First-principles data

| Formula | Space group | Case | Functional | Remark | Surface energy [J/m²] | observed |
|---|---|---|---|---|---|---|
| LaNiSnSi | Cmcm | (001) surface, 8.6 Å film | MACE-MPA-0 (machine-learned potential) | - | 0.82 | - |
| OsAl | Pm-3m | (110) surface plane, d_slab = 12.7 Å | HSE06 hybrid DFT | doubtful: it includes the strain energy of another functional's geometry | 2.70 | - |
| Y₃CoTe | P2₁/m | (110) surface plane, d_slab = 6.9 Å | DFT (PBEsol) | - | 1.21 | - |
| V₂Ir₃Al | P4/mmm | (110) surface plane, d_slab = 7.9 Å | rMS-RPBEl | doubtful: it includes the strain energy of another functional's geometry | 2.97 | - |
| MoCoGe | Pnma | (001) surface plane, d_slab = 3.5 Å | r2SCAN+rVV10 | - | 2.24 | - |
| hexagonal close-packed nickel | - | (11-20) surface plane, d_slab = 6.1 Å | MACE-MPA-0 (machine-learned potential) | - | 2.97 | Ni (Fm-3m): mean surface energy 2.28 J/m² (crystal-vapor) |
| CoIn2 | Fddd | (010) surface, 4.7 Å film | r2SCAN meta-GGA | doubtful | 0.77 | - |
| GaAl₂PAs₂ | Immm | (100) surface plane, d_slab = 3.6 Å | DFT (PBEsol) | - | 0.54 | - |
| Pb₂CdSe₃ | P-3m1 | (10-10) surface plane, d_slab = 10.9 Å | r2SCAN+rVV10+SOC | doubtful: it includes the strain energy of another functional's geometry | 0.54 | - |
| Mg₄CuGa | C2/c | (001) surface plane, d_slab = 4.8 Å | SG4 | doubtful: it includes the strain energy of another functional's geometry | 0.99 | - |
| ordered Cd₀.₂₅Zn₀.₇₅Se₀.₅Te₀.₅ | Cm | (010) surface plane, d_slab = 8.4 Å | r2SCAN meta-GGA | - | 0.28 | - |
| VWMo₂Si₈ | Cmm2 | (010) surface plane, d_slab = 7.8 Å | HISS+SOC | doubtful: it includes the strain energy of another functional's geometry | 2.73 | - |
| TiNbSi₄ | F222 | (110) surface plane, d_slab = 6.2 Å | DFT (PBEsol) | - | 2.68 | - |
| Cs₂LiIrBr₆ | P-3m1 | (11-20) surface plane, d_slab = 11.2 Å | r2SCAN meta-GGA | - | 0.18 | - |
| KBaSb | F-43m | (110) surface, 8.6 Å film | HSE06 hybrid DFT | - | 0.36 | - |
| FePt₂ | I4₁/amd | (001) surface plane, d_slab = 5.7 Å | DFT-LDA | doubtful: it includes the strain energy of another functional's geometry | 3.13 | - |
| NiCuAl | I4mm | (110) surface plane, d_slab = 10.3 Å | DFT (PBEsol) | - | 1.66 | - |
| V₂CS | R-3m | (11-20) surface plane, d_slab = 9.1 Å | HSE06 hybrid DFT | doubtful: it includes the strain energy of another functional's geometry | 2.12 | - |
| Ca₃Ag₂ | P4/mbm | (100) surface plane, d_slab = 16.0 Å | r2SCAN+SOC | - | 0.69 | - |
| ordered In₀.₂₅Al₀.₇₅P₀.₂₅As₀.₇₅ | R3m | (11-20) surface plane, d_slab = 10.1 Å | r2SCAN meta-GGA | - | 0.81 | - |
| Ca₅LaN₄ | C2/m | (100) surface plane, d_slab = 15.2 Å | r2SCAN+SOC | - | 0.61 | - |
| NbPd | P4/mmm | (110) surface plane, d_slab = 7.9 Å | r2SCAN+rVV10 | doubtful: it includes the strain energy of another functional's geometry | 2.59 | - |
| Y2Pt2In3 | C2/m | (001) surface, 6.8 Å film | DFT (PBEsol) | - | 1.10 | - |
| Ba₃Mg₄La | P4/mmm | (110) surface plane, d_slab = 8.8 Å | HSE06 hybrid DFT | doubtful: it includes the strain energy of another functional's geometry | 0.51 | - |
| ZrPd5In4 | P4/mmm | (110) surface, 9.4 Å film | DFT (PBEsol) | - | 0.99 | - |
| Au₂Zn₂In | P4/mbm | (100) surface plane, d_slab = 3.9 Å | DFT (PBEsol) | - | 0.97 | - |
| Zr2V3Ru | P63/mmc | (10-10) surface, 13.6 Å film | DFT (PBEsol) | - | 2.48 | - |
| δ-Pd₂Al₃ | - | (11-20) surface plane, d_slab = 8.4 Å | DFT-LDA | doubtful: it includes the strain energy of another functional's geometry | 1.60 | - |
| V₃W | Fm-3m | (110) surface plane, d_slab = 10.6 Å | DFT (PBEsol) | - | 2.90 | - |
| Ba₂MnO₄ | I4/mmm | (001) surface plane, d_slab = 13.1 Å | vdW-DF-cx | not the ground state; doubtful: it includes the strain energy of another functional's geometry | 0.55 | - |
| Mg₃PdAu | Cmcm | (001) surface plane, d_slab = 9.4 Å | DFT-LDA | doubtful: it includes the strain energy of another functional's geometry | 1.21 | - |
| BaZnAlSi₂ | I-4m2 | (100) surface plane, d_slab = 8.9 Å | DFT (PBEsol) | - | 0.78 | - |